1. vacuum-separated HfO2 (100) slab containing 8 cation planes and constructed from the tetragonal structure (space group P42/nmc), ε∥ = +1.5% (biaxial), both faces clean, (hkl) in the 3.6 × 3.6 × 5.2 Å setting: PBEsol on r2SCAN+rVV10 geometries (remark: not checked against measurements) ΔE_bulk of the parent crystal at the same strain vs. the strain-free m-phase (P21/c) 149.1 meV per cation